{"compound": "TaPt3Se8", "space_group": "C2/m", "system": "at 4 GPa", "method": "r²SCAN+rVV10", "mean atomic volume [A^3/atom]": 20.3}
{"compound": "tetragonal CaLaCd intermetallic", "space_group": "No. 107", "method": "PBEsol", "mean atomic volume [A^3/atom]": 31.3}
{"compound": "monoclinic GaAl3P2Sb2", "space_group": "No. 8", "method": "PBEsol", "hole effective mass mh* harmonically averaged over directions [m0]": 0.188}
{"compound": "orthorhombic tantalum vanadium carbide (TaV2C2)", "space_group": "No. 71", "method": "r²SCAN-L", "mean atomic volume [A^3/atom]": 11.4}
{"compound": "trigonal ordered Ge0.2Si0.8C", "space_group": "No. 156", "system": "lattice fixed to that of SnSi4C5", "method": "HSE06", "calculated energy gap [eV]": 2.57}
{"compound": "tetragonal UCd intermetallic", "space_group": "No. 123", "method": "PET-OMat-S (machine-learned potential)", "Hill-averaged shear modulus GH [GPa]": 49.05, "aggregate Young's modulus Y (VRH) [GPa]": 118.9, "elastic constant C11 [GPa]": 155.1, "elastic constant C12 [GPa]": -15.48, "elastic constant C13 [GPa]": 56.05, "elastic constant C33 [GPa]": 125.5}
{"compound": "Mn2PdAuSb2", "space_group": "P-4m2", "method": "MACE-MPA-0 (machine-learned potential)", "elastic constant C44 [GPa]": 22.57, "isotropic Poisson ratio (VRH)": 0.406, "longitudinal sound speed in the polycrystalline material [km/s]": 3.459, "shear sound speed (polycrystalline) [km/s]": 1.377, "θD from elastic constants [K]": 167.7}
{"compound": "triclinic C22H25Br2NO2S2Sn", "space_group": "No. 2", "method": "PBEsol", "calculated energy gap [eV]": 1.64}